Simulation summary

Formula; System; Method; Remark; Result
fully CH₃-capped Si(111) (1:1 ratio of CH₃ to top-layer Si); etch step (*Si)3Si(CH3) + H2O(g) → (*Si)2Si(CH3)(OH) + *SiH (H2O breaking the Si-Si back bond), 1.15 nm² slab model; HSE06-D3(BJ)//r2SCAN+rVV10; not checked against measurements; "adsorption energy ΔE_ads of the unreacted species (more negative = more strongly bound) -0.11 eV; E(product) − E(separated reactants) 0.91 eV"
splitting of the silicon model compound SiH₂(OH)-SiH₂SiH₃ at the Si-Si bond by HF in water; 3 additional explicit water molecules, 1 M etchant, associative mechanism; PBE0-D3(BJ)/SMD//B3LYP-D4; this method missed its lab check; "ΔG‡(25 °C, largest rise from reactants or any earlier minimum) 77.9 kJ mol⁻¹; log10 of the per-bond transition state theory rate in s⁻¹ at 25 °C in 1 M etchant -0.8"
N₂ adsorbed on Rh(111) with a precoverage of 4.0 NH nm⁻²; lateral cell area: 1.01 nm²; r2SCAN+rVV10//rev-vdW-DF2; "the same calculation in rev-vdW-DF2 missed its lab check on clean surfaces; the slab's lower magnetic state isn't used"; "energy of adsorption (negative = exothermic) -0.68 eV; change in E_ads with respect to the pristine surface (positive = less strongly bound) 0.08 eV"
monolayer MoS₂ supported by a polar CuBiP₂S₆ monolayer; commensurate 2×2 on 1×1 cell with the polar layer strained, on reversal of that layer's dipole to point toward MoS₂ instead of away; HSE06-D3(BJ) on r2SCAN+rVV10 geometries; "not checked against measurements; probably too large, from the D3 term"; area-normalised change in total energy -3.28 meV/Å²
BSG dielectric containing four boron atoms per 15 silicon atoms (represented by Si₃₀B₈O₇₂); reaction Si-O + HF → Si-F + H-O of one molecule with one Si-O bond, one bond chosen as representative, 1.61 Å long, coordination 4 O at the attacked Si and 2 Si at the leaving O, angle at that O 148°; r2SCAN+rVV10; "barely checked against measurements; the glass is a bond-switching model; probably about 0.2 eV too low, to judge by coupled cluster on molecules"; "transition state energy E_TS (referenced to the free gas and pristine glass) 0.94 eV; transition-state energy above the molecule's lowest state beside the bond 1.38 eV"
β-Ga₂O₃:Ta (C2/m, [Ta] = 6.3×10²⁰ cm⁻³, on 1.67% of Ga sites); periodic neutral impurity centers, 6 O in the first coordination shell, pristine r2SCAN lattice vectors, non-SOC calculation; TASK on r2SCAN geometries; not checked against measurements; E_F relative to the CB edge 0.752 eV
initially bare Ru(0001), after adsorbing 4.0 Br per nm²; 0.76 nm² cell; r2SCAN+rVV10; -; "mean q_Bader of added Br (fcc hollow, bonded to 3 Ru) -0.38 e; mean length of the bonds from added Br in a face-centred cubic (fcc) hollow to its 3 Ru neighbours 2.604 Å"
α-alumina; interstitial Ir (Irᵢ), overall spin moment 1 μB when the defect charge is +2, 0 μB when it is +1; DD-r2SCAN + one-dimensional multiphonon theory with HSE06 coupling; "other routes probably dominate; depends on where the coupling is taken; such values missed their lab check badly, and real capture can be far faster"; direct multiphonon electron capture cross-section at 300 K, charge state +2 1.2e-22 cm²
OH-terminated amorphous SiO₂ (4.1 OH nm⁻²); "reaction O-H* + WCl5 → O-WCl4* + HCl at a full inhibitor layer of bis(dimethylamino)dimethylsilane (bound by SiMe2(NMe2)2 + H* → SiC4H12N* + C2H7N; 2.1 per nm²), in-plane cell area 1.45 nm², pressure of the gas 10 Pa"; transition-state theory on optB88-vdW//r2SCAN+rVV10; "not checked against measurements; one patch of a glass that a learned potential made; the slab has a lower form; with estimated vibrations"; "Arrhenius-form activation energy for release of the gaseous product from the surface at 400 °C 0.35 eV; log10 of the first-order rate constant for desorption of the gaseous product in s⁻¹ at 400 °C 12.9"
substitutional Ge on the Al site at the 180° domain wall lying in the (101̄0) plane of wurtzite AlN; IDB* boundary (zigzag), defect carrying charge +1, sheet density of one defect per 93 Å², wall translated with a flat profile; r2SCAN on r2SCAN+rVV10 geometries; not checked against measurements; domain-wall motion barrier without the defect, for the same wall area 3.110 eV
2H-MoSe2 (P63/mmc) with Nb on 12.5% of the Mo sites (2.0×10²¹ cm⁻³); bulk layered crystal, periodic array of neutral dopants, at the undoped r2SCAN+rVV10 lattice, no spin-orbit coupling; HSE06 on r2SCAN+rVV10 geometries; "this method missed its lab check; the sampled k-points may miss some valleys"; "optical effective mass of the valence-band holes 0.931 m0; unscreened plasma frequency 1.73 eV"
aqueous [VOF(H2O)4]⁺; distorted octahedral, doublet; B3LYP-D4/C-PCM with no outer waters; -; "d(O–H) of the most positively charged hydrogen 0.972 Å; zero-point energy (ZPE) 274.9 kJ mol⁻¹; vanadium coordination number (CN) 6"
wurtzite AlN with Ca on 8.33% of the cation sites and Si on 8.33% of the cation sites; (0001) film at +2% biaxial strain, one quasi-random Al40Ca4Si4N48 cell; r2SCAN+rVV10; -; "volume per cation site 22.06 Å³; c/a ratio 1.550; mean wurtzite u value 0.3877; average in-plane normal stress, (σ_1 + σ_2)/2, tension positive 7.6 GPa"
the Al adatom on Al-terminated D022 Al3Nb(001); ideal cut, lowest-energy termination; RPBE; "the same calculation in r2SCAN missed its lab check on pure metals' adatoms; this ideal face wouldn't be stable in equilibrium"; "migration barrier 0.67 eV; migration barrier counted from the lowest metastable state on its path 0.56 eV"
wurtzite GaN with Li on 4.17% of the cation sites and Nb on 4.17% of the cation sites; stress-free, one quasi-random Ga44Li2Nb2N48 cell; r2SCAN+rVV10; -; "volume per cation site 22.86 Å³; c/a ratio 1.622; mean wurtzite u value 0.3777"
CCCHCH(O)O* on W(110); -; rev-vdW-DF2; this method missed its lab check; formation energy referenced to gas-phase CH₄, H₂O and H₂ 2.04 eV
an isolated pair of neutral N and Bi atoms; lowest electronic state found, classical scattering by the repulsive part of the potential, Bi striking N at rest, by laboratory energy; scalar-relativistic r2SCAN; not checked against measurements; "S_n at 1592 eV 623 eV Å²; S_n at 4776 eV 1100 eV Å²; S_n at 15920 eV 1840 eV Å²; S_n at 47759 eV 2590 eV Å²"
Br⁻ + InBr₂(CO)⁺ ion-pair channel of gas-phase InBr₃(CO) under electron impact; -; r2SCAN-D4//ωB97X-D3(BJ); not checked against measurements; thermochemical threshold at 0 K 7.46 eV
Cu (111), bare; reaction Si2Cl6 → Si2Cl5* + Cl*, in-plane cell area 0.88 nm², pressure of the gas 10 Pa; transition-state theory on optB88-vdW//r2SCAN+rVV10; "r2SCAN+rVV10 missed its lab check on sticking probabilities; a lower, reacted state exists"; "log10(net TOF / s⁻¹) at 150 °C, without competing reactions -2.7; log10(net TOF / s⁻¹) at 250 °C, without competing reactions -2.2; log10(net TOF / s⁻¹) at 350 °C, without competing reactions -2.0; log10(net TOF / s⁻¹) at 450 °C, without competing reactions -2.8"
gas-phase reaction TaF3Cl2 → TaF3Cl + Cl; -; a collision-limit estimate on PBE0-D3(BJ); not checked against measurements; "log10 of an upper bound on the high-pressure rate constant in s⁻¹ at 200 °C -26.7; log10 of an upper bound on the high-pressure rate constant in s⁻¹ at 300 °C -18.9; log10 of an upper bound on the high-pressure rate constant in s⁻¹ at 400 °C -13.5"
gaseous SiCl3(NCO); name: trichloro(isocyanato)silane; binary-encounter-Bethe (BEB) theory on Hartree-Fock orbitals with an ωB97M-V threshold; not checked against measurements; "Maxwellian-averaged ionization rate coefficient at an electron temperature of 2 eV 1.3e-16 m³/s; Maxwellian-averaged ionization rate coefficient at an electron temperature of 3 eV 1.6e-15 m³/s; Maxwellian-averaged ionization rate coefficient at an electron temperature of 5 eV 1.4e-14 m³/s; Maxwellian-averaged ionization rate coefficient at an electron temperature of 10 eV 8.5e-14 m³/s"
the reaction CH3CH2CH2* → CH3CHCH2* + H* on Ir(211); -; optB88-vdW//rev-vdW-DF2; the same calculation in rev-vdW-DF2 missed its lab check; activation energy from the adsorbed reactant 0.33 eV
t-zirconia; interstitial Al (Alᵢ), atoms exchanged with reservoirs of the pure elements; hybrid DFT (HSE06); "a lower state may be missing; not checked against measurements"; "defect formation energy E^f for a mid-gap Fermi level -1.89 eV; favoured charge state with the Fermi energy at the middle of the band gap 3 e; E_f(q = +3, E_F = E_VBM) -10.49 eV; E_f(q = +1, E_F = E_VBM) -0.41 eV"
gaseous BMe(PH3); name: methyl(phosphine)boron; ωB97M-V//ωB97X-D3(BJ); -; "B 2p weight in the excess-electron MO of the relaxed anion 43 %; B 2s weight in the excess-electron MO of the relaxed anion 21 %; H 1s weight in the excess-electron MO of the relaxed anion 16 %; contribution from outside the free atoms' occupied shells to the extra electron's orbital in the optimised anion 14 %; root-mean-square radius of the excess electron's orbital at the optimized anion geometry 2.2 Å"
B27-titanium monoboride; crystal structure from r²SCAN, cell edges b, c, a in order of increasing length; DFT (r2SCAN); -; specific Sharvin conductance, (111) plane 0.851 ×10¹⁵ S/m²
wurtzite AlN with B on 4.17% of the cation sites; (0001) film at -2% biaxial strain, one quasi-random Al46B2N48 cell; DFT-PBEsol; the same calculation in r2SCAN+rVV10 missed its lab check; k_t² 3.8 %
bare (0001)-oriented cobalt surface; ordered monolayer of the thiol C11H24S (R-SH → RS* + ½ H2, R = undecyl), areal density 3.81 nm⁻², 1-molecule supercell; BEEF-vdW on rev-vdW-DF2 geometries; "this kind of calculation missed its lab check; such changes were mostly too negative"; coating-induced work function change -1.57 eV
surface reaction IrCl(CO)₃(ads) + AlCl₃(ads) → Ir(CO)₃(ads) + AlCl₄(ads) on Al/Ir-terminated IrAl(110); -; rev-vdW-DF2; this method puts whole depositions too far uphill; ΔE_r (each adsorbed species calculated separately) -0.03 eV
hydroxylated monoclinic HfO₂(1̄11) with 2.3 terminal and 2.3 bridging OH/nm²; "reaction O-MoF5* + H2O → O-MoF4(OH)* + HF (co-reactant's ligand exchange; following O-H* + MoF6 → O-MoF5* + HF; the grafted Mo is bonded to two O of the surface), lateral cell area of 1.31 nm²"; transition-state theory on ωB97M-V//r2SCAN+rVV10; "r2SCAN+rVV10 missed its lab check on barriers; a higher saddle may lie on the way; the barrier may be largely the molecule's release from another site; the reference surface relaxed to a lower form"; "log10 of the gas-surface reaction rate in s⁻¹ per free site at a reactant gas pressure of 1 Torr and 400 °C -3.3; log10 of the rate coefficient in s⁻¹ for crossing the barrier out of the adsorbed state at 100 °C -13.4; log10 of the rate coefficient in s⁻¹ for crossing the barrier out of the adsorbed state at 200 °C -7.9; log10 of the rate coefficient in s⁻¹ for crossing the barrier out of the adsorbed state at 300 °C -4.3; log10 of the rate coefficient in s⁻¹ for crossing the barrier out of the adsorbed state at 400 °C -1.7"
wurtzite zinc oxide; O-site C (CO), charge +1, spin 3/2, about C3v symmetry, nucleus: Zn with 4 O at 1.96 to 1.99 Å, 3.81 Å from the atom with the most spin, mean of 6 alike; DD-PBE0 on HSE06 geometries; this charge is never the stable one; net unpaired spin inside the atomic Voronoi polyhedron -0.001 electrons
gas-phase dissociative ionization e⁻ + SiCl(NMe2)3 → Si(NMe2)3 + Cl⁺ + 2 e⁻; -; B2GP-PLYP-D3(BJ)//ωB97X-D3(BJ); not checked against measurements; thermochemical threshold at 0 K 17.95 eV
reduced-density amorphous InGaZnO₄ (ρ = 4.75 g cm⁻³); "In atom (neighbours O at 2.05, 2.15, 2.15, 2.17 and 2.18 Å; nearest metal Ga at 3.07 Å; 3.03 Å from the defect) at an O vacancy holding one H (charge 0; as H on metal; the missing O was bonded to 2 In, 1 Ga and 1 Zn; nearest metals Zn at 2.0 Å, Ga at 2.2 Å, In at 2.6 Å, In at 2.9 Å and Ga at 3.2 Å)"; HSE06 on r2SCAN geometries; "not checked against measurements; a learned potential made the glass; this method's Ga and In couplings were 30 to 70% too small in two measured radicals; the isotropic part lacks core polarization; this form is never the stable one in HSE06"; "¹¹⁵In isotropic hyperfine coupling constant 61.6 MHz; smallest-magnitude eigenvalue of the In-115 hyperfine matrix 60.7 MHz; intermediate-magnitude principal value of the ¹¹⁵In hyperfine tensor 60.9 MHz; largest-magnitude principal value of the ¹¹⁵In hyperfine tensor 63.3 MHz"